- Cu2Au8Ge (Immm): r2SCAN magnitude of e²qQ/h at the Ge site 15.9 MHz, highest-frequency Ge NQR line 2.64 MHz
- HfTa2Mo (Immm): r2SCAN magnitude of e²qQ/h at the Ta site 316 MHz, highest-frequency Ta NQR line 63.5 MHz, principal component of the electric field gradient at the molybdenum site -4.08 ×10²¹ V/m², molybdenum electric field gradient (EFG) asymmetry parameter 0.84, magnitude of e²qQ/h at the Mo site 2.17 MHz, highest-frequency Mo NQR line 0.590 MHz
- C14H10CuN2O11Sr (P-1): r²SCAN+rVV10 magnitude of e²qQ/h at the Cu site 60.4 MHz, highest-frequency Cu NQR line 30.6 MHz
- Y3RuAl3Ge2 (P-62m): r2SCAN magnitude of e²qQ/h at the Ge site 36.6 MHz, highest-frequency Ge NQR line 6.10 MHz
- CsK2O (P-1): r²SCAN+rVV10 magnitude of e²qQ/h at the O site 0.471 MHz, highest-frequency O NQR line 0.133 MHz
- Na2RhCuH6 (P-3m1): r2SCAN magnitude of e²qQ/h at the H site 0.061 MHz, highest-frequency H NQR line 0.049 MHz
- NaMn2AsO6 (R3): r²SCAN+U magnitude of e²qQ/h at the As site 3.56 MHz, highest-frequency As NQR line 1.78 MHz
- Cr2N (P21/c): r2SCAN magnitude of e²qQ/h at the N site 0.457 MHz, highest-frequency N NQR line 0.427 MHz